First-principles data

r2SCAN gives S substituting for N (next to 1 Al and 3 Ga) in GaAlN2 [R3m] (1 in 16) an energy of substitution of 3.13 eV.